According to MACE-MPA-0 (machine-learned potential), GeSi3O8 (space group Pmmm, orthorhombic) has a cell volume per atom of 8 Å3/atom.

According to PW91, the indium gallium aluminum phosphide InGaAlP3 (space group P3m1, trigonal) has a cell volume per atom of 23 Å3/atom.

At the HSE06@PBE level, BaSrZrSnO6 (space group F-43m, cubic) shows a calculated bandgap of 6.1 eV.

At the DFT (PBEsol) level, PdPtGeSi (space group Pm) (+0.5% biaxial strain in the (001) plane) shows a largest Si–ligand distance in the first coordination shell of 2.926 Å and a lattice strain perpendicular to the (001) planes of -0.541 %.

According to rigid-ion Morse (force field), SnSi2O6 (space group C2, monoclinic) (under uniaxial strain of -1.5% in the [100] direction) has an E_strain of 0.455 meV per atom and a uniaxial stress (tension positive) of -0.614 GPa.

According to DFT-LDA, In2GaP2Sb (space group I4mm, tetragonal) has a cell volume per atom of 21 Å3/atom.

At the DFT (PBE) level, the lead hafnium titanium sulfide Pb2HfTiS6 (space group Pmm2, orthorhombic) shows a calculated direct gap Eg,dir of 1.099 eV.

At the PBE+D3(BJ) level, NbWS2Te2 (space group P3m1, trigonal) (remark: without LO-TO splitting) shows a highest-frequency Γ mode without LO–TO splitting of 376 cm⁻¹.

According to DFT-LDA, InTlSe2 (space group I4/mcm) (+1.5% biaxial strain in the (001) plane, other dimensions held) has a mean nearest-neighbour distance of 2.859 Å, a shortest In–X distance (X in the first shell) of 3.276 Å and a largest In–ligand distance in the first coordination shell of 3.836 Å.

At the SevenNet-l3i5 (machine-learned potential) level, the Ni-Au-Cd compound Ni3Au2Cd3 (space group Pmmm, orthorhombic) shows a frequency of the lowest Γ-point optical mode (negative values denote imaginary frequencies) of 55.11 cm⁻¹.

At the DFT (PBEsol) level, the tantalum niobium nitride TaNb3N4 (space group R-3m, rhombohedral) (at 3 gigapascals) shows a volume change of -0.868 %.

According to PBEsol+D3(BJ), kyawthuite (bismuth antimonate) ([010], [001] shear strain component = +1.2%) (remark: doubtful) has a hole effective mass (harmonic mean over directions) of 2.086 m_0.